Computed values

With r²SCAN, we obtain for monoclinic K2Na2CuPdS4 [Cm] a lattice constant a of 11.18 Å, a lattice constant b of 3.554 Å, a lattice constant c of 11.17 Å, a density of 3.160 g/cm³, a mean distance to the nearest neighbour of 2.617 Å and a β of the conventional cell of 90.85 °. With vdW-DF-cx, we obtain for rhombohedral MgInGaSiO6 [R3] a hole mass (harmonic mean over directions) of 1.742 m_e.